Crystal  Symmetry  Method  Result
Cd3ZnTe2Se2  No. 5  HSE06 hybrid DFT  calculated band-gap energy 1.57 eV
Sc4ZrSi5 (scandium zirconium silicide)  No. 63  DFT (PBE)  volume 18.1 Å³ per atom
AlB3O6 (aluminium metaborate)  No. 15  r²SCAN+rVV10  shear elastic modulus 55 GPa; elastic modulus 134 GPa
CoVO3 (cobalt vanadium oxide)  No. 2  r2SCAN meta-GGA  crystallographic density Dx 5.31 g/cm^3
La4Ti3O12 (lanthanum titanium oxide)  No. 148  r2SCAN meta-GGA  crystallographic density Dx 6.32 g/cm^3; formation energy with respect to competing phases 9 meV per atom; atomisation energy per atom 7.01 eV per atom
CoMnSe2 (cobalt manganese selenide)  No. 115  HSE06 hybrid DFT  calculated lowest direct bandgap 2.36 eV
Mn2RuGe (manganese ruthenium germanide)  No. 216  r2SCAN meta-GGA  volume 13.5 Å³ per atom
CuFeF6  P-31c  r²SCAN+U  calculated band-gap energy 1.70 eV
Sr5Mn2Sn2Te3  I4/mmm  r2SCAN meta-GGA  crystallographic density Dx 4.87 g/cm^3; atomisation energy per atom 3.67 eV per atom
LiNiMn2O6 (lithium nickel manganese oxide)  No. 12  r2SCAN meta-GGA  total magnetic moment per atom 0.00 μB/atom
NaClO4·H2O  No. 15  an optimally tuned hybrid  calculated band-gap energy 10.93 eV
LiTlCu2S2 (lithium thallium copper sulfide)  No. 129  HSE06 hybrid DFT  calculated band-gap energy 1.34 eV